At the r²SCAN-L level, tetragonal Al3Hf2NaO12Y2 (I41/acd) (element: Al) shows a mean ²⁷Al NMR shielding constant of 537 ppm and a spread in σ_iso(²⁷Al) between sites of 1 ppm.